Within r2SCAN+rVV10, a Cl atom (bonded to Ti of the surface; one of 2 alike) of reacted GaCl3 (split into ClGa (on Ti) and 2 × Cl (on Ti)) on bare TiN (100) substrate (coverage 0.86 per nm²) (remark: other products may be lower) is found to have a d(Cl–Ti_surf) of 2.44 angstrom and a vertical offset Δz from the highest non-H atom of the pre-adsorption surface of 2.4 angstrom. A Cl atom (bonded to Ti, and to Ta of the surface; one of 4 alike) of intact adsorbed TiCl4 on clean c-TaN(100) with a distorted structure (coverage 0.65 per nm²) was studied in r2SCAN+rVV10 (remark: the thin slab distorts; the surface is metastable, as it has a lower form), where its r(Cl-Ti) equals 2.47 angstrom, its d(Cl–Ta_surf) equals 2.51 angstrom and its vertical offset Δz from the highest non-H atom of the pre-adsorption surface equals 1.8 angstrom. Within r2SCAN+rVV10, a Cl atom (in Cl3Ti; bonded to Ti; accepting an H bond from O; one of 3 alike) of the adsorbed product of the step O-H* + TiCl4 → O-TiCl3* + HCl on a-Ta₂O₅ (4.7 OH/nm²) (coverage 0.79 per nm²) (remark: one small patch, and a learned potential made the glass; the surface is metastable, as it has a lower form; the product may have lower forms) is found to have a r(Cl-Ti) of 2.28 angstrom, a hydrogen-bond distance to the H of the donor O–H group of 2.20 angstrom and a vertical offset Δz from the highest non-H atom of the pre-adsorption surface of -0.1 angstrom.